When an aluminum vacancy defect in theta-Al$_2$O$_3$ (charge -2, spin 1/2, on the Al site with 4 O at a mean 1.77 Å, about Cs symmetry, nucleus: Al with 4 O at 1.73 to 1.77 Å, 3.18 Å from the atom with the most spin) is calculated with DD-PBE0 on HSE06 geometries (remark: the isotropic part lacks core polarization), the isotropic ²⁷Al hyperfine coupling a is -0.47 MHz and the axial ²⁷Al hyperfine coupling b (A∥ = a + 2b) is 0.61 MHz.
We ran r2SCAN+rVV10 on the etch step (*Si)(*SiH)2SiH + HF(g) + H2O(g) → (*SiH)2SiHF + *SiH + H2O(g) (HF breaking the Si-Si back bond, with H2O as the proton's relay) on (110) surface of silicon with every outermost atom terminated by a single hydrogen atom (1.25 nm² surface cell) (remark: not checked against measurements) and found that its co-adsorption energy of both molecules before reaction (negative if bound) is -0.71 eV, its reaction energy (from the separated reactants to the separated products) is -0.65 eV, its reaction energy (from the separated reactants to the separated products, at the best site found) is -0.70 eV, its reaction energy (from the separated reactants to the adsorbed products, before desorption) is -0.88 eV and its desorption energy of the gaseous product is 0.23 eV.
We ran r2SCAN+rVV10 on one CH4 molecule in Si$_4$O$_5$N$_2$ glass (energetically preferred site in one glass model, centered 3.24 Å from the nearest atom of the unperturbed network, closest approach H–O at 2.46 Å, guest at rest) (remark: a learned potential made the glass) and found that its harmonic wavenumber of the guest with the glass held still (7th highest mode) is 1320 cm-1, its harmonic wavenumber of the guest with the glass held still (8th highest mode) is 1310 cm-1, its harmonic wavenumber of the guest with the glass held still (9th highest mode) is 1300 cm-1, its harmonic wavenumber of the guest with the glass held still (10th highest mode) is 230 cm-1, its harmonic wavenumber of the guest with the glass held still (11th highest mode) is 200 cm-1 and its harmonic wavenumber of the guest with the glass held still (12th highest mode) is 160 cm-1.
When the metal atom (of those within 4 Å) whose 1s level changes most at an O vacancy (charge +2) in In$_2$O$_3$ in the amorphous phase is calculated with HSE06 ΔSCF on r2SCAN geometries (remark: not checked against measurements; a learned potential made the glass; some sites aren't minima in HSE06; some sites include a lasting rearrangement of the glass), the scatter (1σ) of the core-level In 3d binding-energy shift (over 16 sites where that is In) is 0.27 eV.
When the insertion reaction SiF$_4$ + SiH$_2$ → SiH$_2$FSiF$_3$ in the gas phase is calculated with transition-state theory with Eckart tunneling on CCSD(T)//ωB97X-D3(BJ) (remark: the same calculation in ωB97M-V missed its lab check on rates; may be far slower at low pressure), the log10 of the rate constant in cm³ molecule⁻¹ s⁻¹ (100 °C, high-pressure limit) is -17.3, the log10 of the rate constant in cm³ molecule⁻¹ s⁻¹ (200 °C, high-pressure limit) is -16.3, the log10 of the rate constant in cm³ molecule⁻¹ s⁻¹ (300 °C, high-pressure limit) is -15.6 and the log10 of the rate constant in cm³ molecule⁻¹ s⁻¹ (400 °C, high-pressure limit) is -15.1.
When the band of the skeletal bend at CH bonded to two C and Ru (mixed with the skeletal bend at C bonded to two C and N; 2 modes per cell) at the reacting site after the step aniline → NHPh* + H* (aniline dissociates at a bond to H) on clean (0001) surface of ruthenium (cell area 1.0 nm²) is calculated with PBEsol (remark: such values missed their lab check in r2SCAN+rVV10; the product may have lower forms), the harmonic wavenumber (intensity-weighted mean) is 551 cm-1.
We ran HSE06 on an interstitial tantalum atom in m-HfO$_2$ (charge -2, spin 1/2, about C1 symmetry, nucleus: Hf with 7 O at 2.04 to 2.28 Å, 3.5 Å from the atom with the most spin) (remark: this charge is never the stable one) and found that its net spin on the atom (in its Voronoi cell) is 0.021 electrons and its net d spin on the atom (in its PAW sphere) is 0.018 electrons.
We ran PBEsol + a Boltzmann size-effect model on B1 TaC (orientation-averaged, single crystal, diffuse surface scattering (p = 0)) (remark: not checked against measurements; its bulk resistivity comes from a calculation that missed its lab check; the phonons aren't converged) and found that its square-wire resistivity at 295 K (5 nm wide) is 29.1 μΩ cm, its square-wire resistivity at 295 K (10 nm wide) is 21.8 μΩ cm, its square-wire resistivity at 295 K (20 nm wide) is 18.4 μΩ cm and its square-wire resistivity at 295 K (50 nm wide) is 16.5 μΩ cm.
When the aqueous-phase reaction SiH$_2$(OH)-Si(GeH$_3$)$_3$ + OH⁻ (Si–Si cleavage, SiGe cluster model) (with 3 extra explicit water molecules and 1 M etchant, via an associative route) is calculated with ωB97M-V/SMD//B3LYP-D4 (remark: this method missed its lab check; in ωB97M-V/SMD it lies below a neighboring minimum, so is no barrier from that side), the Gibbs energy of the second transition state relative to the separated reactants (Si-Si breaks, 25 °C) is 4.3 kJ/mol.
We ran B3LYP-D4/C-PCM on the intermediate in the aqueous cleavage of the Si-O bond of Si(OH)3-OSi(OH)F2 (a cluster model of SiO2) by water (3 further explicit waters, in pure water, associative path; at this point: adduct) and found that its Si-O distance (bond to the leaving group) is 1.788 Å.
When the gas-phase reaction SrH2 → SrH + H is calculated with ωB97M(2)//PBE0-D3(BJ) (remark: not checked against measurements), the bond dissociation enthalpy at 298 K is 227.1 kJ/mol.
When the etch step (*C)3SiH + CH3(g) → (*C)3Si• + CH4(g) (CH3• taking H) on hydrogen-terminated 4H-SiC(0001) with one Si-H bond per top-layer Si atom (0.98 nm² surface cell) is calculated with HSE06-D3(BJ)//r2SCAN+rVV10 (remark: not checked against measurements; on the hexagonally stacked one of this polytype's two terraces), the adsorption energy before reaction (negative if bound) is -0.12 eV, the reaction energy (from the separated reactants to the separated products) is -0.77 eV, the reaction energy (from the separated reactants to the adsorbed products, before desorption) is -0.90 eV and the desorption energy of the gaseous product is 0.13 eV.
We ran r2SCAN+rVV10//rev-vdW-DF2 on NH on Rh(211) (remark: the same calculation in rev-vdW-DF2 missed its lab check; the slab's lower magnetic state isn't used) and found that its formation energy (against NH3(g) and H2(g)) is -0.26 eV.
We ran transition-state theory on optB88-vdW//r2SCAN+rVV10 on the reaction HfCl4 → HfCl3* + Cl* at a full inhibitor layer of bis(dimethylamino)dimethylsilane (bound by SiMe2(NMe2)2 → SiC6H17N2* + ½ H2; 2.0 per nm²) on bare molybdenum(110) (10 Pa gas pressure, 1.54 nm² cell) (remark: not checked against measurements; from a constrained structure, not a true saddle; the inhibitors move aside, over an unknown barrier; the top may be a constrained point on the way into the layer; with estimated vibrations) and found that its log10 of the net rate per site in s⁻¹, ignoring competing reactions (150 °C) is -1.2, its log10 of the net rate per site in s⁻¹, ignoring competing reactions (250 °C) is -0.9 and its log10 of the net rate per site in s⁻¹, ignoring competing reactions (350 °C) is -0.7.
We ran r2SCAN on SiGe (F-43m) with N on 0.926% of the Si sites (2.2×10²⁰ cm⁻³) (ordered alloy, periodic array of neutral dopants, at the undoped r2SCAN lattice, no spin-orbit coupling) (remark: not checked against measurements) and found that its share of the conduction band edge on N is 1.2 % and its spin splitting of the conduction band edge (minority minus majority) is 0.006 eV.
We ran ωB97M-V/C-PCM//B3LYP-D4 with no outer waters and a literature proton hydration energy on the aqueous half-reaction [VOF4(H2O)]⁻ + e⁻ ⇌ [VOF4]²⁻ + H2O (remark: the same calculation in ωB97M-V/SMD missed its lab check) and found that its standard reduction potential vs SHE is 0.70 V.